Computed values

formula & space group & system & method & remark & result \\
\hline
ZnInGaO$_4$ & R3m & Sn$_\text{Ga}$ center, ordered approximant, net defect charge +1 e & DFT-HSE06 & its small supercell probably lowers the symmetry & tin–oxygen distance for the 3 closest oxygen neighbors 1.98 Å; force constant k of the Sn–O stretch (3 nearest O atoms) 13.8 eV/Å²; Sn–O distance (4th to 5th nearest O atoms) 2.01 Å; Sn–O stretching force constant for the 4th to 5th nearest O atoms 11.6 eV/Å² \\
α-Al$_2$O$_3$ & R$\bar{3}$c & Sn$_\text{Al}$ center, net charge +1 e & DFT-HSE06 & - & tin–oxygen distance for the 3 closest oxygen neighbors 1.96 Å; force constant k of the Sn–O stretch (3 nearest O atoms) 15.9 eV/Å²; Sn–O distance (4th to 6th nearest O atoms) 2.07 Å; Sn–O stretching force constant for the 4th to 6th nearest O atoms 7.7 eV/Å² \\